{"formula": "antipolar o-Hf0.5Zr0.5O2 (100) film (Pbca, freestanding, 6 cation layers thick)", "case": "hkl relative to a 10.0 Å × 5.2 Å × 5.1 Å cell, alternating Hf and Zr cation planes, each surface covered with 1 NH3 per 27 Å² cell", "xc": "r²SCAN+rVV10", "remark": "not checked against measurements; sensitive to the arrangement of H; the k-mesh can miss a band edge", "χ (bulk CBM, two-surface average) [eV]": 1.30}
{"formula": "free-standing (011) slab of polar orthorhombic (Pca21) ZrO2 with 4 cation layers", "case": "polar along c, each face carrying 3 H2O per 38 Å² cell, with 1 H⁺ fewer on the positive face and 1 more on the negative face", "xc": "r²SCAN+rVV10", "remark": "not checked against measurements; some molecules are loosely bound and turn easily; sensitive to the arrangement of H; the k-mesh can miss a band edge", "bulk-referenced electron affinity (positive polarization face) [eV]": 1.79}